## Mg6Ba2Ge3 (P31m), substitutional gallium on the germanium site, 1 in every 9 substituted
DFT-PBEsol results
substitution energy E_sub: 0.57 eV

## ZrHf2SeTe5 (P3m1), substitutional niobium on the hafnium site (next to 6 Te), 1 in every 8 substituted
r2SCAN+rVV10 results
remark: doubtful: it includes the strain energy of another functional's geometry
substitution energy E_sub: 1.65 eV

## AlGaNSb (Cc), substitutional arsenic on the nitrogen site, 1 in every 8 substituted
DFT-r2SCAN results
substitution energy E_sub: 0.50 eV

## BaSF (C2/m), substitutional cesium on the barium site, 1 in every 8 substituted
DFT-HSE06 results
substitution energy E_sub: 3.85 eV